Calculated properties

We ran DFT-PBEsol on the YbPb (110) surface in No. 123 (5.0 Å film) and found that its surface energy is 0.67 J/m2. We ran HISS+SOC on the strontium yttrium tantalate (010) surface in No. 14 (8.8 Å film) (remark: doubtful: it includes the strain energy of another functional's geometry) and found that its surface energy is 1.29 J/m2. We ran hybrid DFT (HSE06) on the MgBeZn₂Te₄ (112̄0) surface in No. 156 (4.2 Å film) and found that its surface energy is 0.20 J/m2. When the CoNi₂B (110) surface in No. 63 (10.3 Å film) is calculated with DFT-PBEsol, the surface energy is 2.83 J/m2. We ran GAM on the (11-20) surface of ZrFeSb in P63mc (10.8 Å film) (remark: doubtful: it includes the strain energy of another functional's geometry) and found that its surface energy is 1.20 J/m2. When the SrCaZn₂Si₂ (112̄0) surface in No. 164 (8.4 Å film) is calculated with BEEF-vdW (remark: doubtful: it includes the strain energy of another functional's geometry), the surface energy is 1.00 J/m2. We ran DFT-PBEsol on the CoAu₂Zn₅ (100) surface in No. 139 (3.9 Å film) and found that its surface energy is 1.15 J/m2. When the Ti₂W₂C₃ (110) surface in No. 12 (8.7 Å film) is calculated with SCAN+rVV10 (remark: doubtful: it includes the strain energy of another functional's geometry), the surface energy is 3.36 J/m2. When the Hg₅S₂Te₃ (100) surface in No. 119 (4.4 Å film) is calculated with PET-OMAD-S+D3(BJ) (machine-learned potential) (remark: doubtful: the cells may differ in a second way, such as a distortion that only some of them made, so their differences needn't come from the stated change), the surface energy is 0.35 J/m2. When the (100) surface of CaScTiPt2 in I-4m2 (6.6 Å film) is calculated with DFT (r2SCAN), the surface energy is 1.41 J/m2. When the GeHfO₃ (112̄0) surface in No. 160 (5.8 Å film) is calculated with DFT-PBEsol, the surface energy is 0.71 J/m2. When the HfTi₂SiC₄ (112̄0) surface in No. 156 (6.7 Å film) is calculated with r²SCAN+rVV10 (remark: doubtful: it includes the strain energy of another functional's geometry), the surface energy is 2.14 J/m2.